{"formula": "L12 Au3Ag (111)", "case": "9.4 Å thin film", "xc": "AM05", "remark": "doubtful", "average DOS within approximately ±0.2 eV of the Fermi level [states/eV per atom]": 0.231}
{"formula": "PdTeSe", "sg": "C2/m", "case": "(010) surface, 4.0 Å film", "xc": "GGA-PBE", "average DOS within approximately ±0.2 eV of the Fermi level [states/eV per atom]": 0.625}